{"formula": "sodalite-type Al6Sr4O12S", "xc": "r²SCAN", "hull distance [meV/atom]": 9, "atomisation energy per atom [eV per atom]": 6.10, "density ρ [g cm⁻³]": 3.07}